Computed values

[HISS] near-interfacial O_i defect in an a-HfO₂/a-In₂O₃ stack, at a depth of 2.5 Å in amorphous HfO₂ from interface 1, bonded to 2 Hf + 1 O for q = +2 and to 3 Hf for q = -2 (remark: one site in one model; a metastable level in HSE06; its depth differs with its charge; the same calculation in HSE06 missed its lab check): +2/+1 CTL referenced to the VBM of amorphous In₂O₃ = 2.08 eV